Simulation summary

Within SOGGA, the (11-20) surface plane of Hf2CSb (space group R-3m) (10.1 Å slab) is found to have a WF of 4.0 eV. Within MGGAC, GaAl3InSb5 (space group Cm) is found to have an E_onset (α = 10 μm⁻¹) of 2.696 eV, a spectral reflectance at 589 nm of 31.25 %, a 589 nm refractive index of 3.535, a 193 nm refractive index of 1.004 and an extinction coefficient κ (λ = 193 nm) of 2.385. Within hybrid DFT (HSE06), Ag substituting for Cu (AgCu) in Cu2SrSi2 (space group I4/mmm) (1 in every 10 substituted) is found to have a near-Fermi-level density of states (DOS, window half-width ≈ 0.4 eV) of 0.272 states/eV per atom. The (010) surface plane of Ga3PtSc2YGe2 (space group Amm2) (5.9 Å slab) was studied in hybrid DFT (HSE06) (remark: doubtful: it includes the strain energy of another functional's geometry), where its γ_surf equals 1.1 J/m^2. Within DFT (PBEsol), the (110) surface plane of ZnAg3Y4 (space group P4/mmm) (5.0 Å slab) is found to have a WF of 3.3 eV. A (100) thin film of Rh2BaGeP (thickness ~8 Å, Co replacing the outermost Rh atoms) was studied in hybrid DFT (HSE06), where its near-Fermi-level density of states (DOS, window half-width ≈ 0.2 eV) equals 0.255 states/eV per atom. Within DFT (r2SCAN), the (10-10) surface of HfTaN2 (space group P-3m1) (5.2 Å film) is found to have a near-Fermi-level density of states (DOS, window half-width ≈ 0.2 eV) of 0.334 states/eV per atom. AuCuAg12 (space group Cmmm) was studied in GFN1-xTB (tight binding), where its mean atomic volume equals 19 Å³ per atom. Within DFT-LDA, LiMnCl3 (space group R-3) is found to have a theoretical E_gap of 1.4 eV. Sc6CoAg2 (space group Amm2) was studied in DFT (r2SCAN), where its near-Fermi-level density of states (DOS, window half-width ≈ 0.4 eV) equals 1.315 states/eV per atom. Sn substituting for Ag (SnAg) in B11 AgTi (space group P4/nmm) (1 in every 16 substituted) was studied in r2SCAN+SOC, where its substitution energy equals -0.1 eV. Within hybrid DFT (HSE06), K substituting for vanadium (K_V) in CsCl-type RuV (1 in every 16 substituted) is found to have a substitution energy of 4.9 eV. Cd3HgZn6S10 (space group Pm) was studied in DFT-LDA, where its theoretical E_gap equals 1.1 eV. Within rSCAN, Nb2CrMo3 (space group R-3m) (remark: doubtful: it includes the strain energy of another functional's geometry) is found to have a ΔE_mix vs. Fd-3m NbCr2 and Fd-3m NbMo2 of 18.01 meV atom⁻¹. Within hybrid DFT (HSE06), a (10-10) film of Mg3Y3Ir2Au (about 13 Å thick (on the ordered crystal's own axes)) is found to have a near-Fermi-level density of states (DOS, window half-width ≈ 0.2 eV) of 0.511 states/eV per atom. Within hybrid DFT (HSE06), the (010) surface of Sc6IrCo5 (space group Cmmm) (6.6 Å film) is found to have a near-Fermi-level density of states (DOS, window half-width ≈ 0.2 eV) of 0.319 states/eV per atom, a spin polarisation near the Fermi level of 48.53 % and a maximum site-projected spin moment of 1.782 μB. Within r2SCAN+D4, a neutral vacant Sb site (VSb) in ordered AlAs0.8Sb0.2 (space group Cm) (pure-element reservoirs, 50-atom supercell) (remark: doubtful: it includes the strain energy of another functional's geometry) is found to have a defect formation energy of 3.3 eV. A freestanding sheet of ThBrCl (space group P21/m) (2-layer) was studied in r2SCAN+SOC, where its near-Fermi-level density of states (DOS, window half-width ≈ 0.2 eV) equals 0.422 states/eV per atom. Within hybrid DFT (HSE06), CuNi4La (space group F-43m) is found to have a near-Fermi-level density of states (DOS, window half-width ≈ 0.4 eV) of 0.563 states/eV per atom. Al5Ni2Ti (space group I4/mmm) was studied in r2SCAN+rVV10, where its near-Fermi-level density of states (DOS, window half-width ≈ 0.4 eV) equals 0.303 states/eV per atom. BaO (space group F-43m) was studied in DFT (r2SCAN), where its Hill shear modulus equals 8.73 GPa, its Young's modulus E in the Hill approximation equals 24.84 GPa, its elastic stiffness c11 equals 57.64 GPa, its elastic stiffness c12 equals 50.63 GPa, its elastic stiffness c44 equals 15.82 GPa and its polycrystalline Poisson's ratio ν (Hill average) equals 0.422. When BaO (rock salt, Fm-3m) is measured, the shear modulus is 35.55 GPa (single crystal, 298 K, Hill average from single-crystal constants, ultrasonic pulse) and the Poisson's ratio is 0.297 (298 K, adiabatic, Hill average of single-crystal constants, ultrasonic pulse). Within DFT (r2SCAN), the (11-20) surface plane of Al2B2P3Sb (space group R3m) (7.3 Å slab) is found to have an IP of 5.2 eV. Within MACE-MPA-0 (machine-learned potential), ScMnSi (space group P4/nmm) (remark: without LO-TO splitting) is found to have a highest Γ-point phonon frequency of 351 cm-1. Within PBEsol+DMFT, HfTiCrN3 (space group P3m1) (remark: not the ground state) is found to have a largest lasting magnetic moment of any d shell in the paramagnetic regime of 2.397 μB and a maximum instantaneous local moment of a d shell of 2.741 μB. TaCaSrBaO6 (space group Cm) was studied in OFR2 (remark: doubtful: it includes the strain energy of another functional's geometry), where its formation energy equals -2.9 eV/atom. Within DFT (PBEsol), the (101) surface plane of Zr5Hf4Mg (space group P4/mmm) (9.3 Å slab) is found to have a near-Fermi-level density of states (DOS, window half-width ≈ 0.2 eV) of 1.437 states/eV per atom. Nb2Te3 (space group P21/m) was studied in DFT (r2SCAN), where its formation energy equals -0.5 eV/atom. Within hybrid DFT (HSE06), a neutral vacant Ge site (VGe) (next to 8 Ti and 2 W) in WTi4Ge3 (space group C2/c) (cell size N_atoms = 32) is found to have a near-Fermi-level density of states (DOS, window half-width ≈ 0.4 eV) of 0.533 states/eV per atom. Within DFT (r2SCAN), the (11-20) surface of RuRh2Co (space group R-3m) (6.6 Å film) is found to have a near-Fermi-level density of states (DOS, window half-width ≈ 0.2 eV) of 1.112 states/eV per atom, a spin polarisation near the Fermi level of -13.43 % and a maximum site-projected spin moment of 2.222 μB. Within DFT (r2SCAN), Si substituting for C (SiC) in MAX-phase niobium gallium carbide (1 in every 8 substituted) is found to have a near-Fermi-level density of states (DOS, window half-width ≈ 0.4 eV) of 0.432 states/eV per atom. A neutral vacant Se site (VSe) in CdAuCsSe2 (space group C2/m) (pure-element reservoirs, 30-atom supercell) was studied in r2SCAN+D4, where its defect formation energy equals 2.0 eV. Within hybrid DFT (HSE06), Pb2Na2S3 (space group P-1) is found to have a theoretical maximum gap around the Fermi energy of 1.908 eV and a theoretical ε(lowest unoccupied) − ε(highest occupied) of 1.908 eV.